a (11-23) grain boundary in Ru with its tight atom taken out, in a 2-fold cell
functional: PET-MAD (a learned potential)
ΔE_seg per defect: 0.125 eV
GB energy: 2.32 J m⁻²
grain-boundary free volume: 0.489 Å

P for Si in plane 4 (site 1, with 4 Si as neighbours) at a contact of amorphous Pt0.50Si0.50 on Si, sample 3
functional: r²SCAN (VASP, relaxed, k points: 4, spin orbit: False)
segregation energy ΔE_seg vs. bulk: -0.674 eV
change in n-type Schottky barrier height: -0.950 eV
ΔV (doped − undoped): -1.46 Å³